crystal & system & functional & remark & result \\
\hline
reaction Ir(EtCp)(CO)2* + O* → Ir(CO)2* + cyclo[C(CH2CH3)(O)CHCHCHCH]* on Ir(111) & - & harmonic transition-state theory on optB88-vdW//rev-vdW-DF2 & the same calculation in rev-vdW-DF2 missed its lab check on barriers; an adsorbate's ring lies on the surface, and has nearly left its metal; the saddle is only one stage's, and another may be higher; a lower path, on which other bonds change too, may exist; a much lower path may exist; DFT didn't follow the whole path & log10 of the forward reaction rate per site in s⁻¹ at unit coverages and 200 °C -3.2; log10 of the forward reaction rate per site in s⁻¹ at unit coverages and 300 °C -0.4; log10 of the forward reaction rate per site in s⁻¹ at unit coverages and 400 °C 1.7 \\
reaction Ru(Me-amd)2(CO)2* → Ru(Me-amd)(CO)2* + Me-amd* on Ru(10-15) precovered with 5.9 CH3 per nm² & 1.69 nm² cell, Me-amd: N,N'-dimethylacetamidinate & harmonic transition-state theory on RPBE//rev-vdW-DF2 & the layer rearranges into a higher form than its reference, and a lower one may exist; the search may have missed a lower arrangement of the layer; may be too fast, as any rise to the separated fragments isn't counted; the reactant is unbound in this method, so this means little & log10 of the forward rate constant in s⁻¹ at 200 °C 13.0; log10 of the forward rate constant in s⁻¹ at 300 °C 13.1; log10 of the forward rate constant in s⁻¹ at 400 °C 13.1 \\